Simulation summary

Cu (Fm-3m), Al-W pair (Al on Cu's site and W on Cu's site), 108-site supercell by RPBE on rescaled r2SCAN geometries (remark: not checked against measurements; may not be converged with the k-mesh; only an order of magnitude, with no vibrational entropy) => log₁₀ K_pair at 100 °C (dilute-limit equilibrium ratio of pair concentration to the product of isolated-solute concentrations, all per host atom) 2.6, log₁₀ K_pair at 400 °C (dilute-limit equilibrium ratio of pair concentration to the product of isolated-solute concentrations, all per host atom) 2.2
molybdenum (Im3̄m, no. 229), Si_Mo-H_i pair, supercell, N_sites = 108 by RPBE on rescaled r2SCAN geometries (remark: not checked against measurements; only an order of magnitude, with no vibrational entropy) => log₁₀ K_pair at 100 °C (dilute-limit equilibrium ratio of pair concentration to the product of isolated-solute concentrations, all per host atom) 1.6, log₁₀ K_pair at 400 °C (dilute-limit equilibrium ratio of pair concentration to the product of isolated-solute concentrations, all per host atom) 1.4
RuAl (Pm-3m), F-O pair (F off-centre on a vacant Ru site and interstitial O), CsCl type structure, 108-site supercell by r2SCAN (remark: not checked against measurements; may include binding to the vacancy beside F; only an order of magnitude, with no vibrational entropy) => log₁₀ K_pair at 100 °C (dilute-limit equilibrium ratio of pair concentration to the product of isolated-solute concentrations, all per host atom) 17.0, log₁₀ K_pair at 400 °C (dilute-limit equilibrium ratio of pair concentration to the product of isolated-solute concentrations, all per host atom) 9.7
aluminium (Fm3̄m, no. 225), F_Al–N_i pair (with F off-center), supercell, N_sites = 108 by PBEsol on rescaled r2SCAN geometries (remark: not checked against measurements; may include binding to the vacancy beside F; the interaction reaches far, so further shells and periodic images may matter; only an order of magnitude, with no vibrational entropy) => log₁₀ K_pair at 100 °C (dilute-limit equilibrium ratio of pair concentration to the product of isolated-solute concentrations, all per host atom) 4.6